First-principles data

When HCl adsorbed on α-quartz SiO2(10-10) with 7.6 vicinal silanols per nm² (molecularly adsorbed at 0.76 per nm²) is calculated with r²SCAN+rVV10, the surface preparation energy (distortion to the adsorption geometry) is 0.18 eV, the distortion energy of the adsorbate, E_dist,ads is 0.05 eV, the adsorbate-slab interaction energy, excluding deformation energies is -0.63 eV, the adsorption energy contribution from nonlocal vdW correlation is -0.10 eV, the ΔE_ZPE on adsorption is 0.06 eV and the ω_max of the adsorbate (harmonic) is 2239 cm-1. When the gas-phase reaction Ni(dmap)2 → NiH(dmap) + CH3N(CH3)CH2C(CH3)O (dmap: 1-dimethylamino-2-propoxide) is calculated with RPBE//ωB97M-V (remark: the same calculation in ωB97M-V missed its lab check on main-group barriers; the saddle lies below the separated products; a ground state's spin is unsure; the products need a change of spin), the activation enthalpy of an individual reaction step at 298 K is 136.5 kJ mol⁻¹. When an isolated V⁰–Bi⁰ atom pair (lowest electronic state found, relative to the separated-atom limit) is calculated with scalar-relativistic ωB97M-V (remark: not checked against measurements), the pair interaction energy at an interatomic distance of 0.3 Å is 10608.8 eV, the pair interaction energy at an interatomic distance of 0.35 Å is 7067.7 eV, the pair interaction energy at an interatomic distance of 0.4 Å is 4834.8 eV, the pair interaction energy at an interatomic distance of 0.45 Å is 3426.8 eV, the pair interaction energy at an interatomic distance of 0.5 Å is 2499.9 eV and the pair interaction energy at an interatomic distance of 0.6 Å is 1382.8 eV. We ran scalar-relativistic MP2 on a homonuclear pair of neutral arsenic atoms in isolation (energies in the center-of-mass system, collision at zero impact parameter, lowest state found) (remark: not checked against measurements) and found that its apsis of the collision at 1 eV is 1.665 Å, its apsis of the collision at 3 eV is 1.609 Å, its apsis of the collision at 10 eV is 1.478 Å, its apsis of the collision at 30 eV is 1.288 Å, its apsis of the collision at 100 eV is 1.030 Å and its apsis of the collision at 300 eV is 0.808 Å. We ran r²SCAN-D4//ωB97X-D3(BJ) on the gas-phase reaction HF + Si(OH)3(Si(OH)3) → SiH(OH)3 + SiF(OH)3 (second reactant: a molecular model of an oxygen vacancy, which is an Si-Si bond; surface modeled: silica) (remark: not checked against measurements) and found that its activation enthalpy ΔH‡ at 298 K for the singlet pathway from isolated reactants is 73.4 kJ mol⁻¹. We ran transition-state theory on r²SCAN+rVV10 on the reaction Si-OH + H2O → Si-OH + H2O of one molecule with one Si-OH bond in amorphous SiO₂ with one OH group per six Si atoms (Si₃₆O₇₅H₆ model) (local geometry of one 1.62 Å bond selected for an energetically low transition state: target Si linked to 4 O, outgoing O to 1 H and 1 Si at 114° relative to the reacting bond) (remark: not checked against measurements; the glass is a bond-switching model; may be several orders of magnitude too high; the highest of 2 saddles; no tunnelling or back reaction) and found that its log₁₀ of the elementary-step rate constant in s⁻¹ once the molecule has reached the bond, at 25 °C is -11.1 and its common logarithm of the rate per bond in s⁻¹ at sorption equilibrium with 1 bar of gas at 25 °C is -11.1. When an antiparallel bilayer of WS2 on MoS2 with its upper layer shifted 1/6 of the cell's long diagonal from AbA AcA stacking (sites lettered from the bottom, anions in capitals, strained to a common lattice, AbA BaB is at 1/3) is calculated with r²SCAN+rVV10 (remark: not checked against measurements), the stacking energy relative to AbA BaB is 42.78 meV per unit cell, the interlayer distance between facing atomic planes is 3.451 Å and the potential step (top vacuum minus bottom vacuum) is 20.1 mV. We ran ωB97M-V//r²SCAN+rVV10 on the reaction NH3(g) → NH2* + H* (dissociative adsorption; NH2 goes to the Ga atom and H to the N atom) at two bonded surface atoms (bare Ga and bare N) on Al₀.₅Ga₀.₅N(10-10) surface without adsorbates (surface supercell of 1.27 nm²) (remark: not checked against measurements; one random arrangement of the alloy; the adsorbed state is at another site) and found that its adsorption energy before reaction, E(adsorbed) − E(separated) is -1.92 eV. When the reaction SiH2Cl2(g) → SiH2Cl* + Cl* (dissociative adsorption; SiH2Cl goes to the Si rest atom and Cl to the Si adatom) at an adatom and the nearest rest atom (bare Si and bare Si) on unpassivated Si(111)-2×2 surface with silicon adatoms (surface supercell of 1.54 nm²) is calculated with transition-state theory on HSE06-D3(BJ)//r²SCAN+rVV10 (remark: r2SCAN+rVV10 missed its lab check on barriers), the log k (base 10, s⁻¹) referenced to the adsorbed state, T = 800 °C is 10.4 and the log k (base 10, s⁻¹) referenced to the adsorbed state, T = 1000 °C is 10.6. When polar orthorhombic (Pca21) Hf0.5Zr0.5O2 with Ge on 6.25% of the cation sites ((001) film at -3% biaxial strain, one quasi-random Hf15Zr15Ge2O64 cell) is calculated with LDA (remark: not checked against measurements), the one third of the trace of the static dielectric tensor at fixed strain is 21.0, the static relative permittivity εr along the film normal at constant strain is 22.5, the tr(ε∞)/3 is 5.35, the low-frequency dielectric constant along [100], the long axis, at constant strain is 18.6, the low-frequency dielectric constant along [010], clamped cell is 21.9 and the static relative permittivity εr along the polar c-axis at constant strain is 22.5. When gaseous Nb(SiH3)Cl4 (name: tetrachloro(silyl)niobium) is calculated with B2GP-PLYP-D3(BJ)//ωB97X-D3(BJ) (remark: not checked against measurements), the vertical ionization potential is 9.33 eV, the adiabatic IE with rearrangement upon ionization is 7.60 eV, the VEA is 2.22 eV, the adiabatic electron affinity Eea is 2.69 eV and the anion vertical detachment energy is 3.08 eV. When solid Ga(CH6N2)(Me)3 (CH6N2 has SMILES CNN) (molecular crystal, space group P21/c, Z = 4 in the primitive cell) is calculated with r²SCAN+rVV10//rev-vdW-DF2 (remark: the same calculation in rev-vdW-DF2 missed its lab check on differences between like compounds; melting and decomposition are ignored), the base-10 logarithm of the vapor pressure in Pa at 25 °C is 0.0, the base-10 logarithm of the vapor pressure in Pa at 75 °C is 2.3, the base-10 logarithm of the vapor pressure in Pa at 125 °C is 3.9 and the solid–vapour equilibrium temperature at 1 Torr is 345 K.